[WC] tetragonal aluminum tin sulfide Al₂SnS (space group I4̄2d): directional harmonic mean hole mass ⟨1/m_h*⟩⁻¹ = 0.986 m₀
[DFT (r2SCAN)] rhombohedral Ca-Y-Ga compound CaY₃Ga₈ (space group R3m): E_f = -0.59 eV atom⁻¹
[DFT (PBEsol)] HfZr2In (space group P4/mmm): elastic constant C33 = 156.4 GPa, elastic constant C44 = 82.35 GPa, Voigt-Reuss-Hill Poisson ratio ν_VRH = 0.275, longitudinal acoustic velocity (polycrystalline average) = 4.458 km/s, polycrystalline transverse sound velocity = 2.485 km/s, θ_D from elastic constants = 297.4 K
[DFT (r2SCAN)] orthorhombic In₂AlAsSb₂ (space group F222): length of lattice vector a = 3.125 Å, unit-cell parameter b = 7.884 Å, length of lattice vector c = 24.01 Å, density ρ = 6.458 g cm⁻³, average nearest-neighbor distance = 2.820 Å, distance from indium to the closest atom in its first coordination shell = 2.839 Å
[RPA@r2SCAN] Ti2Ni3Cu3 (space group R32): E_f = -0.24 eV atom⁻¹
[DFT (r2SCAN)] cubic ordered Hf₀.₇₅Zr₀.₂₅N (space group Pm3̄m): E_f = -1.99 eV atom⁻¹
[hybrid DFT (HSE06)] tetragonal SmB₅C (space group P4mm): electronic DOS in a window of about ±0.2 eV centered on the Fermi energy = 0.102 states/eV per atom, spin polarization ratio near the Fermi energy = 6.16 %, largest on-site spin moment = 5.635 Bohr magnetons
[WC] tetragonal ordered SrCd₁.₅Zn₀.₅Ga₂ (space group P4̄m2) (remark: doubtful): electronic DOS in a window of about ±0.2 eV centered on the Fermi energy = 0.338 states/eV per atom
[LDA (VWN)] tetragonal lead iron tantalum oxide Pb₂FeTaO₆ (space group P4/mmm) (remark: not the ground state): theoretical energy gap = 0.00 eV
[DFT (r2SCAN)] hexagonal Pt-Co-Al compound PtCoAl (space group P6₃/mmc) (remark: doubtful): bulk modulus B = 196 GPa
[DFT (PBEsol)] orthorhombic ordered Ta₀.₅Nb₀.₅N (space group Imm2), (001)-plane biaxial strain: +2.4%, cell clamped out of plane: electronic DOS in a window of about ±0.2 eV centered on the Fermi energy = 0.058 states/eV per atom, strain energy per atom = 31.45 meV/atom, avg. in-plane stress (+ = tension) = 19.03 GPa
[MACE-MPA-0 (machine-learned potential)] hexagonal Hf-Ta-Al compound HfTaAl (space group P6₃/mmc): E_f = -0.18 eV atom⁻¹
[DD-RSH-CAM] monoclinic C₆H₂F₄O₂ (space group P2₁/c), at p = 3 GPa: theoretical energy gap = 6.42 eV
[SCAN] hexagonal scandium hafnium nitride ScHfN (space group P6̄m2): electronic DOS in a window of about ±0.2 eV centered on the Fermi energy = 0.361 states/eV per atom
[WC] orthorhombic CrSbO₄ (space group Cmmm): electronic DOS in a window of about ±0.2 eV centered on the Fermi energy = 0.071 states/eV per atom, spin polarization ratio near the Fermi energy = 83.82 %, largest on-site spin moment = 2.649 Bohr magnetons
[SCAN] Na3ScCl6 (space group R3) (remark: doubtful): electron band mass = 6.57 m₀
[PET-MAD-S 1.6 (machine-learned potential)] tetragonal Pt-Al compound Pt₂Al (space group I4/mmm): volume = 14.6 Å3/atom
[optB86b-vdW] orthorhombic Zr-Zn-Pb-Al compound ZrZnPbAl (space group Pmmm) (remark: doubtful): mean magnitude of the group velocity on the Fermi surface = 5.813 10⁵ m/s
[PET-OMat-S (machine-learned potential)] monoclinic Zr₆Al₂PN (space group C2/m): volume = 19.1 Å3/atom
[DFT (r2SCAN)] orthorhombic lanthanum yttrium copper silicide LaYCu₄Si₄ (space group Cmmm): electronic DOS in a window of about ±0.2 eV centered on the Fermi energy = 0.239 states/eV per atom
[DFT (r2SCAN)] orthorhombic Ag₂InSbSe₄ (space group Fmmm): volume = 23.1 Å3/atom
[DFT (PBEsol)] orthorhombic Nb-Ni compound Nb₂Ni (space group Fmmm): volume = 15.1 Å3/atom
[DFT (r2SCAN)] tetragonal Cr-Pt-Zn compound CrPt₁₂Zn₃ (space group P4/mmm), -1.5% equibiaxial strain in (001): electronic DOS in a window of about ±0.4 eV centered on the Fermi energy = 0.784 states/eV per atom, spin polarization ratio near the Fermi energy = 13.36 %, largest on-site spin moment = 2.989 Bohr magnetons, strain energy per atom = 6.250 meV/atom, avg. in-plane stress (+ = tension) = -4.709 GPa
[PBEsol+DMFT] Lu3Ru2Al (space group P4/mmm), -2.4% biaxial strain in the (001) plane: max. long-lived d moment (PM state) = 0.068 Bohr magnetons, max. instantaneous d moment = 1.439 Bohr magnetons, QP mass enhancement = 1.056
[hybrid DFT (HSE06)] tetragonal zirconium molybdenum carbide Zr₃MoC₄ (space group I4/mmm): volume = 12.0 Å3/atom
[r2SCAN-L] monoclinic aluminum telluride Al₂Te₃ (space group C2/c): electronic DOS in a window of about ±0.2 eV centered on the Fermi energy = 0.260 states/eV per atom
[MACE-MPA-0 (machine-learned potential)] trigonal Ga₂AlPAs₂ (space group P3m1): wavenumber of the lowest-lying optical phonon at the Brillouin zone centre (negative if imaginary) = 40.95 cm-1
[hybrid DFT (HSE06)] orthorhombic B₄P₃Bi (space group Amm2): theoretical direct band gap = 0.782 eV
[DFT (PBEsol)] monoclinic barium strontium calcium oxide BaSr₂Ca₃O₆ (space group C2): directional harmonic mean hole mass ⟨1/m_h*⟩⁻¹ = 2.218 m₀
[DD-RSH-CAM] triclinic C₄H₆N₄O₃Se₂ (space group P1̄), at p = 2 GPa: theoretical direct band gap = 5.705 eV
[DFT (r2SCAN)] trigonal thallium chromium fluoride Tl₂CrF₆ (space group P3̄m1): magnetic moment = 0.22 μ_B/atom
[mBJ] Mg3ZnPb2S4Se2 (space group P1), -1.5% biaxial strain in the (001) plane: theoretical energy gap = 2.47 eV